Zr$_{8}$C$_{4}$O in P-4m2; LDA; theoretical band gap 0.0 eV